Formula; Symmetry; System; Method; Volume [Å³/atom]
Co2Pd2GeSi3; Pm; -; SevenNet-l3i5 (machine-learned potential); 13.8
tetragonal SnPbSeTe; P4/mmm, tetragonal; under biaxial strain of -1% in the (001) plane; PET-OMat-S (machine-learned potential); 31.3
Sr2NbTiO6; P4/mmm; -2% uniaxial strain along [001]; PET-OMAD-S (machine-learned potential); 12.3
B1 aluminum phosphide; -; -; PBE+D3(BJ); 15.7